Simulation summary

- InGaZnO<sub>4</sub> (amorphous), O atom (bonded to 1 Ga and 3 Zn; 3.76 Å from the defect) at an O vacancy (charge 0; the missing O was bonded to 1 In, 1 Ga and 2 Zn; nearest metals Ga at 1.5 Å, Zn at 1.7 Å, In at 2.3 Å, Zn at 2.6 Å and Zn at 3.3 Å): DFT (r2SCAN) (remark: such values missed their lab check; a learned potential made the glass) ¹⁷O QCC (C_Q) 2.26 MHz, electric field gradient asymmetry parameter 0.57